Calculated properties

m-HfO2, Re_{Hf} center, M_tot = 2 μ_B at q = -1, M_tot = 3 μ_B at q = -2 by HSE06 (remark: a lower electronic state was found; one charge is never the lowest (negative U); the spin is unsure; such energies were too low in their lab check) -> vertical optical transition energy for electron ionization at q = -2 2.89 eV